Computed values

Calculations on Fe incorporated on the Ni sublattice in CoNiAl2 (P4/mmm) (1 in 8) with DFT-PBE yield a density of states within about 0.4 eV of the Fermi level of 0.515 states/eV per atom, a spin polarisation near the Fermi level of 5.90 %, a net spin moment of the cell of 4.716 μB and a largest spin moment on one atom of 0.557 μB. Calculations on Cl substituting for S (next to 3 Nb) in NbWS4 (P-6m2) (1 in 16) with DFT (LDA) yield a density of states within about 0.4 eV of the Fermi level of 0.277 states/eV per atom. Calculations on ordered Hf0.5Zr0.5N (P-6m2) with rSCAN yield a density of states within about 0.4 eV of the Fermi level of 0.248 states/eV per atom. Calculations on Sb incorporated on the Si sublattice in LaRu2Si2 (I4/mmm) (25% Sb) with rev-vdW-DF2 yield a density of states within about 0.4 eV of the Fermi level of 0.473 states/eV per atom.